Simulation summary

| compound | symmetry | method | result | observed |
|---|---|---|---|---|
| Bi<sub>2</sub>O<sub>5</sub>Te | P2<sub>1</sub>/c, no. 14 | r2SCAN | hole effective mass at 12° from [101] 1.4 m₀; b-axis hole effective mass 5.4 m₀; hole effective mass at 4° from [10−1] 13 m₀ | - |
| MnAl<sub>2</sub>O<sub>4</sub> (manganese(II) aluminate) | Imma, no. 74 | r2SCAN+U | maximum spin moment within an atomic sphere 4.14 μB; total energy of the lowest non-AM ordering minus that of the lowest AM ordering -4.9 meV per magnetic atom | MnAl2O4 (cubic, Fd-3m): ordered moment 3.91 μB (for Mn, 4.2 K) |
| Ag<sub>2</sub>GeS<sub>2</sub>Se | Cmc2<sub>1</sub>, no. 36 | GW (G0W0 from r2SCAN) | QP weight at the VBM 0.75; spectral weight of the quasiparticle peak at the CBM 0.78 | - |
| Ba<sub>2</sub>CsNb<sub>3</sub>O<sub>10</sub> | P4/mmm, no. 123 | r2SCAN | average Bader charge of Cs 0.91 e; average Bader charge of Ba 1.59 e; average Bader charge of Nb 2.81 e; average Bader charge of O -1.25 e | - |
| Li<sub>5</sub>O<sub>4</sub>Sc | P2/m, no. 10 | HSE06 | computed smallest direct band-gap energy E<sub>g</sub>,dir 5.71 eV; computed SOC-corrected band gap 5.71 eV | - |
| GaPtSr | P6<sub>3</sub>/mmc, no. 194 | r2SCAN | interband part of Im ε(ω) at a photon energy of 3 eV 4.7; interband part of Im ε(ω) at a photon energy of 5 eV 3.5 | - |
| Mg3Cu2Zn9 | Immm | r2SCAN | interband part of Im ε(ω) at a photon energy of 3 eV 11; interband part of Im ε(ω) at a photon energy of 5 eV 2.6 | - |
| AsCl<sub>6</sub>MgRb | P312, no. 149 | HSE06 | computed VBM–CBM gap 4.5 eV | - |
| In<sub>4</sub>Rh<sub>4</sub>Y<sub>3</sub> | Immm, no. 71 | r2SCAN | density of states at the Fermi level 0.50 per eV per atom | - |
| AlB<sub>4</sub>Nb<sub>5</sub>Ru<sub>10</sub> | P4/m, no. 83 | r2SCAN | orbital-resolved DOS at E<sub>F</sub> for Nb 4d (eV⁻¹ per Nb atom) 0.44; orbital-resolved DOS at E<sub>F</sub> for Ru 4d (eV⁻¹ per Ru atom) 0.27; orbital-resolved DOS at E<sub>F</sub> for Al 3p (eV⁻¹ per Al atom) 0.073; orbital-resolved DOS at E<sub>F</sub> for B 2p (eV⁻¹ per B atom) 0.067 | - |
| Cu<sub>3</sub>In<sub>5</sub>Y<sub>2</sub> | Ibam, no. 72 | r2SCAN | ρλ product along the least favorable axis 20.3 ×10⁻¹⁶ Ω m² | - |
| ScMgRhSn | F-43m | r2SCAN | 11 component of the elastic stiffness tensor in Voigt notation 128 GPa; 12 component of the elastic stiffness tensor in Voigt notation 105 GPa; 44 component of the elastic stiffness tensor in Voigt notation 78.4 GPa | - |